Computed values

1. Tl2ZnNp3O12 (P-1): r2SCAN+U field gradient Vzz (Tl) 5.20 ×10²¹ V/m², field gradient's asymmetry (Tl) 0.55, field gradient Vzz (Zn) -3.06 ×10²¹ V/m², field gradient's asymmetry (Zn) 0.58, quadrupole coupling size (Zn) 9.04 MHz, highest NQR line (Zn) 2.57 MHz
2. U3Ni3Sn4 (No. 220): r2SCAN calculated band gap 0.00 eV; vs measured: band gap = 0 eV (Y3Au3Sb4 type, a metal, no gap)
3. TlV2Cl6 (No. 12): r2SCAN+U+rVV10 net moment 0.56 μB/atom
4. cubic Laves phase lanthanum dialuminide: r2SCAN interband ε2 (3 eV) 17, interband ε2 (5 eV) 7.7